gaseous Li(MeCp), name: (methylcyclopentadienyl)lithium / ωB97M-V//ωB97X-D3(BJ) / weight of C-centered 2p orbitals in the vertical-ionization hole orbital 94 % / weight of H-centered 1s orbitals in the vertical-ionization hole orbital 4 % / √⟨r²⟩ of the orbital emptied upon vertical ionization 1.8 Å
gaseous AlH2Ph, name: dihydrido(phenyl)aluminium / ωB97M-V//ωB97X-D3(BJ) / weight of C-centered 2p orbitals in the vertical-ionization hole orbital 98 % / √⟨r²⟩ of the orbital emptied upon vertical ionization 1.8 Å
gaseous Ru(C6H6)2, name: bis(benzene)ruthenium / ωB97M-V//ωB97X-D3(BJ) / weight of C-centered 2p orbitals in the vertical-ionization hole orbital 60 % / weight of Ru-centered 4d orbitals in the vertical-ionization hole orbital 32 % / √⟨r²⟩ of the orbital emptied upon vertical ionization 2.0 Å
gaseous SiMe3(CF3), name: trimethyl(trifluoromethyl)silane / ωB97M-V//ωB97X-D3(BJ) / weight of C-centered 2p orbitals in the vertical-ionization hole orbital 42 % / weight of F-centered 2p orbitals in the vertical-ionization hole orbital 24 % / weight of Si-centered 3p orbitals in the vertical-ionization hole orbital 16 % / weight of C-centered 2s orbitals in the vertical-ionization hole orbital 8 % / weight of H-centered 1s orbitals in the vertical-ionization hole orbital 7 % / √⟨r²⟩ of the orbital emptied upon vertical ionization 2.0 Å
gaseous B(vinyl)3, name: trivinylborane / ωB97M-V//ωB97X-D3(BJ) / weight of C-centered 2p orbitals in the vertical-ionization hole orbital 97 % / √⟨r²⟩ of the orbital emptied upon vertical ionization 2.2 Å
gaseous HfEtCl3, name: trichloro(ethyl)hafnium / ωB97M-V//ωB97X-D3(BJ) / weight of C-centered 2p orbitals in the vertical-ionization hole orbital 62 % / weight of Hf-centered 5d orbitals in the vertical-ionization hole orbital 14 % / weight of H-centered 1s orbitals in the vertical-ionization hole orbital 12 % / √⟨r²⟩ of the orbital emptied upon vertical ionization 1.6 Å
gaseous ZnF(acac), name: (acetylacetonato)fluorozinc / ωB97M-V//ωB97X-D3(BJ) / weight of C-centered 2p orbitals in the vertical-ionization hole orbital 61 % / weight of O-centered 2p orbitals in the vertical-ionization hole orbital 33 % / residual weight of the vertically ionized orbital after projecting out the occupied free-atom shells 4 % / √⟨r²⟩ of the orbital emptied upon vertical ionization 1.7 Å
gaseous HfCp2Br2, name: dibromobis(cyclopentadienyl)hafnium / ωB97M-V//ωB97X-D3(BJ) / weight of C-centered 2p orbitals in the vertical-ionization hole orbital 63 % / weight of Br-centered 4p orbitals in the vertical-ionization hole orbital 32 % / √⟨r²⟩ of the orbital emptied upon vertical ionization 2.7 Å
gaseous 1,3,5-C6H3F3, name: 1,3,5-trifluorobenzene / ωB97M-V//ωB97X-D3(BJ) / weight of C-centered 2p orbitals in the vertical-ionization hole orbital 85 % / weight of F-centered 2p orbitals in the vertical-ionization hole orbital 12 % / √⟨r²⟩ of the orbital emptied upon vertical ionization 1.8 Å
gaseous SnHMe3, name: hydridotrimethyltin / ωB97M-V//ωB97X-D3(BJ) / weight of C-centered 2p orbitals in the vertical-ionization hole orbital 69 % / weight of Sn-centered 5p orbitals in the vertical-ionization hole orbital 19 % / weight of H-centered 1s orbitals in the vertical-ionization hole orbital 7 % / √⟨r²⟩ of the orbital emptied upon vertical ionization 2.0 Å
gaseous SiMe3(OCH2CF3), name: trimethyl(2,2,2-trifluoroethoxy)silane / ωB97M-V//ωB97X-D3(BJ) / weight of C-centered 2p orbitals in the vertical-ionization hole orbital 45 % / weight of O-centered 2p orbitals in the vertical-ionization hole orbital 35 % / weight of H-centered 1s orbitals in the vertical-ionization hole orbital 6 % / weight of Si-centered 3p orbitals in the vertical-ionization hole orbital 5 % / √⟨r²⟩ of the orbital emptied upon vertical ionization 2.0 Å
gaseous Zn(CH2SiMe3)Cl, name: chloro(trimethylsilylmethyl)zinc / ωB97M-V//ωB97X-D3(BJ) / weight of C-centered 2p orbitals in the vertical-ionization hole orbital 72 % / weight of Cl-centered 3p orbitals in the vertical-ionization hole orbital 8 % / weight of Zn-centered 4s orbitals in the vertical-ionization hole orbital 7 % / weight of Si-centered 3p orbitals in the vertical-ionization hole orbital 6 % / √⟨r²⟩ of the orbital emptied upon vertical ionization 2.2 Å
gaseous InMe2(hfac), name: (hexafluoroacetylacetonato)dimethylindium / ωB97M-V//ωB97X-D3(BJ) / weight of C-centered 2p orbitals in the vertical-ionization hole orbital 59 % / weight of O-centered 2p orbitals in the vertical-ionization hole orbital 35 % / √⟨r²⟩ of the orbital emptied upon vertical ionization 2.2 Å
gaseous SiH2(C2H4), name: (ethylene)dihydridosilicon / ωB97M-V//ωB97X-D3(BJ) / weight of C-centered 2p orbitals in the vertical-ionization hole orbital 56 % / weight of Si-centered 3p orbitals in the vertical-ionization hole orbital 33 % / weight of H-centered 1s orbitals in the vertical-ionization hole orbital 6 % / √⟨r²⟩ of the orbital emptied upon vertical ionization 1.6 Å